Simulation summary

crystal & symmetry & case & theory & remark & result \\
\hline
rutile tin dioxide & P4$_{2}$/mnm & Al atom occupying a Sn lattice site (Al$_{Sn}$), -1 charge state, 1 × 10²⁰ defects per cm³, excluding scattering by free carriers, isotropic average & PBEsol (partly with r²SCAN force constants) + T-matrix and Boltzmann transport & the same calculation in r2SCAN missed its lab check on dopants that give free carriers; the defect's scattering is probably a little low & phonon thermal conductivity k$_{ph}$ at 300 K for a Casimir length of 20 nm 9.50 W/m·K; phonon thermal conductivity k$_{ph}$ at 300 K for a Casimir length of 100 nm 16.9 W/m·K; phonon thermal conductivity k$_{ph}$ at 300 K for a Casimir length of 1000 nm 25.6 W/m·K \\
monoclinic HfO2 & P21/c & Mg on Hf's site next to interstitial H, charge -1, C1 symmetry, local vibrational mode: the 3rd highest of 3, a bend or wag of H across its bond to O & r2SCAN & its lab check passed, but had no case like this; may lie within the host's longitudinal optical band & harmonic vibrational frequency 836 cm⁻¹; ω$_{harm}$ (¹⁶O → ¹⁸O at a nearby O) 829 cm⁻¹ \\
a single P adatom on Ir(111) & - & - & RPBE & the same calculation in r2SCAN+rVV10 missed its lab check on barriers & surface migration energy by the hopping mechanism, easiest direction 0.498 eV \\
gas-phase dissociation ZnH(OiPr)⁻ → ZnH⁻ + OiPr & - & - & ωB97M-V//ωB97X-D3(BJ) & not checked against measurements; the ion is at best metastable & energy change on dissociation at 0 K 2.86 eV \\
α-aluminum(III) oxide & R$\bar{3}$c & substitutional bismuth on the aluminum site, 1e20 neutral defects per cm³ at 300 K, in the relaxation time approximation & HSE06 (partly with r²SCAN force constants) + T-matrix and Boltzmann transport & the same calculation in r2SCAN missed its lab check; may not be converged in the phonon mesh & 50% accumulation frequency of the lattice thermal conductivity 5.4 THz; cutoff phonon mean free path for 50% accumulation of κ$_{lat}$ 26 nm \\
low-density amorphous InGaZnO$_{4}$ (5.24 g/cm³) & - & O atom (bonded to 1 Ga and 2 Zn; to 1 In and 2 Zn without the defect; 2.41 Å from the defect) at an O vacancy (charge +2; the missing O was bonded to 2 Ga and 1 Zn; nearest metals Ga at 1.8 Å, Ga at 2.0 Å, Zn at 2.3 Å, Zn at 3.0 Å and Zn at 3.7 Å) & r2SCAN & not checked against measurements; a learned potential made the glass; includes a lasting rearrangement of the glass; without the cell's charged background, about 0.2 eV higher per unit of positive charge; with the core hole its sign may differ & initial-state chemical shift of the O 1s binding energy from its mean in the defect-free film -0.33 eV; ΔE$_{B}$(O 1s, initial state) with respect to the same site in the defect-free cell 0.26 eV \\
reaction Rh(EtCp)* + O* → Rh(cyclo[C(CHCH3)CHCHCHCH])* + OH* on Rh(211) & - & - & r²SCAN+rVV10//rev-vdW-DF2 & this method puts whole depositions too far uphill; the slab's lower magnetic state isn't used & surface reaction energy ΔE, each adsorbate in its own cell -0.58 eV \\
SiHCl$_{3}$ + SiH$_{2}$Cl$_{2}$ → SiHCl$_{2}$SiHCl$_{2}$ + HCl (silylation, gas phase) & - & - & CCSD(T)//ωB97X-D3(BJ) & not checked against measurements & 298 K reaction enthalpy 100.0 kJ/mol \\
free pair of neutral mercury and bismuth atoms & - & lowest electronic state found, unrestricted calculation & scalar-relativistic r²SCAN & - & spin-squared expectation value ⟨S²⟩ at 2.8 Å 3.77; spin-squared expectation value ⟨S²⟩ at 3 Å 3.77 \\
12-formula-unit anatase TiO$_{2}$ cell containing 1 Sr_Ti and 1 oxygen vacancy (V_O) & - & lowest-energy configuration in the search, zero-stress geometry, symmetry P1, a ≤ b along the parent anatase axes, single-domain crystal at constant strain, 0 K & r²SCAN+rVV10 with PBEsol's Born charges and ε∞ & this method missed its lab check; the anatase cell is partly reconstructed & avg. static dielectric constant κ 35.4; static relative permittivity along the a axis 36.7; static relative permittivity along the b axis 43.0; ε$_{c}$(0) 26.3 \\
reaction CuI* + Al* → AlI* + Cu* on Cu(111) & - & - & optB88-vdW//rev-vdW-DF2 & the same calculation in rev-vdW-DF2 missed its lab check; close to its periodic image, so may depend on the cell's size; a lower minimum lies just before the saddle; the top lies below the separated reactants or products & barrier height from the separately adsorbed reactants -0.19 eV \\
Si$_{3}$Ge in the P-4m2 structure with 6.25% substitution of Ge by B (7.5×10²⁰ cm⁻³) & - & ordered alloy supercell, periodic charge-neutral doping, pristine r2SCAN lattice constants, SOC not included & LAK on r²SCAN geometries & not checked against measurements & hole–dopant coupling strength (RMS matrix element × cell volume, Δk = 0.57 Å⁻¹, 0.32 eV from the VBM) 37 eV Å³ \\
gas-phase dissociative electron attachment e⁻ + GaMe2(nPr) → GaMe(nPr)⁻ + CH3 & - & - & B2GP-PLYP-D3(BJ)//ωB97X-D3(BJ) & not checked against measurements & thermochemical onset at 0 K 2.20 eV \\
zinc-blende BP & F-43m & C on B's site, neutral, 1 unpaired electron, 1e20 defects/cm³, 300 K, relaxation-time approximation & HSE06 (partly with r²SCAN force constants) + T-matrix and Boltzmann transport & the same calculation in r2SCAN missed its lab check; leaves out scattering by the defect's spin or reorientation; from a small supercell, whose images affect the defect strongly & 50% accumulation frequency of the lattice thermal conductivity 5.4 THz; cutoff phonon mean free path for 50% accumulation of κ$_{lat}$ 610 nm \\
Si-doped polar orthorhombic (Pca2_1) ZrO$_{2}$ with Si on 6.25% of cation sites, the dopants filling adjacent cation planes normal to the polar phase's c axis in turn & - & mechanically free, Zr$_{30}$Si$_{2}$O$_{64}$ cell, lowest of the unconstrained pathways found for reversing the polarization of 32 formula units & r²SCAN+rVV10 & not checked against measurements; the path passes a structure below both polar states & ferroelectric switching barrier 0.8 meV per formula unit \\
pristine Mo(110) & - & surface Mo atom (bonded to 10 Mo, and to C and O of the adsorbate; 0.1 Å above the adsorbate-free surface's top heavy atom) beside intact adsorbed EtCOOH, surface coverage 0.89 nm⁻² & PBEsol ΔSCF on r²SCAN+rVV10 geometries & its lab check passed, but had no case like this & Mo 3d5/2 XPS peak position on a Fermi-referenced binding-energy scale calibrated with one measured line 227.77 eV; ΔE$_{B}$(Mo 3d5/2) relative to the substrate line -0.13 eV \\
gas-phase reaction Co(acac)3 + H2 → CoH(acac)2 + Hacac & - & acac: acetylacetonato & ωB97M-V//PBE0-D3(BJ) & not checked against measurements & ΔH_298K for the reaction 97.2 kJ/mol; reaction Gibbs energy, Δ$_{r}$G, at T = 298 K and p = 1 bar 68 kJ/mol; reaction Gibbs energy, Δ$_{r}$G, at T = 500 K and p = 1 bar 46 kJ/mol; reaction Gibbs energy, Δ$_{r}$G, at T = 700 K and p = 1 bar 25 kJ/mol \\
V_O in a-In-Ga-Zn-O (In:Ga:Zn = 1:1:4) & - & mean value over the sites & DD-PBE0 & a learned potential made the glass; may be too deep; leaves out levels buried in the valence band, so may be too shallow; some of its traps are shallow in r2SCAN, and may ionise in a larger cell & filled KS defect level referenced to the conduction-band minimum, charge 0 -2.23 eV \\
(Mg, Ta)-codoped w-AlN with Mg on 16.7% and Ta on 8.33% of cation sites & - & (0001) epitaxial film, +2% biaxial strain, alloy modeled by one Al$_{36}$Mg$_{8}$Ta$_{4}$N$_{48}$ SQS, polarization reversal of 48 formula units along the lowest path found without constraints & r²SCAN+rVV10 & - & V$_{TS}$ per cation 22.59 Å3; (c/a)_TS 1.529; computed E$_{gap}$ (at the transition state) 2.38 eV \\
Co native oxide surface model: wurtzite CoO(0001), 5.7 OH/nm², all bridging & - & reaction Ru(EtCp)2 → C14H17Ru* + H* (by C-H scission, and then H2O leaves to the gas; Ru(EtCp)2 = bis(ethylcyclopentadienyl)ruthenium) at a full inhibitor layer of acetylacetone (enol) (bound by Hacac + OH* → C5H7O2* + H2O; 2.8 per nm²), less one molecule per cell,, surface cell area 1.40 nm² & optB88-vdW//r²SCAN+rVV10 & not checked against measurements; this method nearly closes the oxide's gap & ΔE$_{r}$ for forming the adsorbed products from the non-interacting reactants 0.06 eV; energy of the separated products relative to the separated reactants 0.81 eV \\
GeSi$_{3}$ & P$\bar{4}$m2 & Cd atom occupying a Ge lattice site (Cd$_{Ge}$), chemically ordered alloy & DD-RSH-CAM & a charge may not be stable; may be too deep; this method missed its lab check & (2-/-) thermodynamic transition level above the valence band edge 0.73 eV; (2-/-) thermodynamic transition level below the conduction band edge 0.16 eV \\
SiO$_{2}$ on fully strained Si$_{0.75}$Ge$_{0.25}$(001) (a$_{∥}$ = a_Si) & - & Si dangling bond (backed by two Si and one Ge, a centre of the Pb family) near the interface, 0.9 Å into the Si0.75Ge0.25 from interface 1, total charge -1, reaction: Si-H + H in a bond of the channel → bare Si + H2 & HSE06 + transition-state theory with a kT/h prefactor & one path at one site in one model; the bonds that change differ from those named; this method missed its lab check & base-10 logarithm of the zero-point-corrected forward rate in s⁻¹ at 125 °C 2.5; base-10 logarithm of the zero-point-corrected forward rate in s⁻¹ at 400 °C 7.0 \\
porous organosilicate glass (SiCOH) with two methyl groups to three Si (modelled as Si27C18O45H54) & - & one Cl2 molecule, at one cell's bottleneck, centred 2.77 Å from the nearest atom of the undisturbed glass, closest contact Cl to H 2.62 Å, at the transition state & r²SCAN+rVV10 & the glass is a bond-switching model; for the intact gas, which may also react with the glass; a lower path may be missing; the top is approximate, as no saddle converged & atoms-in-molecules (AIM) net molecular charge -0.02 e; bond length of the molecule 1.988 Å; maximum atomic displacement of the glass 0.41 Å; strain energy stored in the glass 0.02 eV \\
ZrCp(NMe2)3 adsorbed on β-Si3N4(0001) with 6.0 OH and 6.0 NH per nm² & - & coverage 0.67 per nm², intact & r²SCAN+rVV10 & the surface is metastable, as it has a lower form; at best metastable, as a reacted form is lower in r2SCAN+rVV10 & shortest non-bonded adsorbate C to surface H distance 2.14 Å; largest Δd(Zr-C) on adsorption 0.100 Å; largest Δd(Zr-N) on adsorption -0.015 Å; largest Δd(C-N) on adsorption 0.013 Å \\
SiC (4H polytype, (000$\bar{1}$) face, H-covered) & - & neutral As atom on Si's site, cell area 0.98 nm² & HSE06-D3(BJ)//r²SCAN+rVV10 & r2SCAN+rVV10 missed its lab check; a state is metallic, and so sensitive to the k-mesh; a structure isn't fully relaxed; its electronic state is in doubt & segregation energy from the sixth atomic layer to the second atomic layer (negative if favourable) 0.23 eV \\
amorphous SiO2 & - & reaction Si-O + HF → Si-F + H-O of one molecule with one Si-O bond, mean over 3 typical bonds & r²SCAN+rVV10 & this method missed its lab check on reaction energies; a learned potential made the glass & ΔE$_{rxn}$ (vs. free molecule + empty glass, negative = favourable) 0.20 eV \\
SiO2 on Si(001) (model 2) & - & Si dangling bond (backed by three Si, a centre of the Pb family) near the interface, 1.2 Å into the Si from interface 2, total charge 0, reaction: Si-H + H′2 → Si-H′ + HH′ & RPBE & one path at one site in one model; the same calculation in HSE06 missed its lab check & transition-state energy relative to the isolated neutral passivated site and gas-phase H$_{2}$ 3.00 eV; E$_{FS}$ relative to isolated neutral passivated site + H$_{2}$(g) 0.63 eV \\
interstitial Cl in amorphous In-Zn oxide (In:Zn = 1:2) & - & at a site where it rests at charge -1 as a chloride ion, with Cl bonded to Zn at 2.26 Å, Zn at 2.63 Å, Zn at 2.83 Å, In at 2.87 Å, Fermi level at the conduction band minimum, against ½Cl2 & DD-PBE0 & a learned potential made the glass; not checked against measurements; one site in one model & formation energy in charge state -1 -0.71 eV \\
amorphous indium gallium zinc oxide with an atomic ratio of In:Ga:Zn = 3:1:2 & - & hydroxyl's H at interstitial H (charge +1) & r2SCAN & such values missed their lab check, which had only other elements; a learned potential made the glass; some sites aren't minima in HSE06; some sites include a lasting rearrangement of the glass & size of the quadrupole coupling C_Q of ²H (mean over the 5 sites where its O is bonded to 3 In) 0.248 MHz \\
GaAs:Sn (F-43m, N_Sn = 6.9×10²⁰ cm⁻³, 3.12% of Ga sites) & - & periodic dopants in charge state q = 0, undoped lattice parameters from r2SCAN, w/o SOC & LAK on r²SCAN geometries & not checked against measurements & shift of the valence band maximum on doping, referenced to the host atomic cores -0.041 eV; valence-band-edge spectral weight after doping 100 %; VBM weight on Sn 0.9 %; ΔE$_{C}$ on doping (host-core aligned) -0.093 eV; spectral weight retained by the conduction band edge 86 %; projection of the CBM state onto Sn 6.3 % \\
clean MgO(100) slab & - & surface O atom (bonded to 4 Mg, and to B of the adsorbate; 0.5 Å above the adsorbate-free surface's top heavy atom) beside intact adsorbed BCl3, surface coverage 0.71 nm⁻² & r²SCAN+rVV10 & a bond of the surface opens & length of the shortest oxygen–magnesium bond 2.24 Å; maximum O–Mg bond length 2.29 Å; O–B bond length to the adsorbate 1.42 Å \\
amorphous Ga-Zn oxide (Ga:Zn = 1:1) & - & Zn atom (neighbours O at 1.93, 1.97 and 2.03 Å; nearest metal Ga at 2.77 Å; 1.91 Å from the defect) at an O vacancy (charge +1; the missing O was bonded to 2 Ga and 2 Zn; nearest metals Ga at 1.9 Å, Zn at 1.9 Å, Zn at 2.5 Å, Zn at 3.0 Å and Ga at 3.1 Å) & r2SCAN & a learned potential made the glass; this form is never the stable one in HSE06 & l = 0 component of the spin population in the atom's PAW augmentation sphere 0.029 electrons; on-site p spin magnetisation within the PAW radius 0.026 electrons; net spin of d character in the atom's projector augmented-wave sphere 0.007 electrons \\